compound & symmetry & system & theory & remark & equilibrium activation energy of diffusion by vacancies, from its most stable site [eV] \\
\hline
Al (aluminium) & Fm-3m, #225 & solute Na atoms & r²SCAN & this method missed its lab check on differences between solutes & 1.32 \\
Os (osmium) & P63/mmc, #194 & solute Na atoms & RPBE on r²SCAN geometries & the same calculation in r2SCAN missed its lab check on differences between solutes & 5.41 \\